Simulation summary

compound & space group & method & result \\
\hline
CoNi2 & C2/m, no. 12 & MEAM (force field) & shear modulus (Hill average) 90.22 GPa; Young's modulus (Hill average) 235.0 GPa; Poisson's ratio (Hill average) 0.302; longitudinal speed of sound in a polycrystal 5.990 km/s; transverse speed of sound in a polycrystal 3.188 km/s; elastic Debye temperature 476.9 K \\
Fe3Co4Ni5 & Pmm2, no. 25 & DFT-PBEsol & density of states within about 0.4 eV of the Fermi level 0.916 states/eV per atom; spin polarisation near the Fermi level -40.64 %; largest spin moment on one atom 2.686 μB \\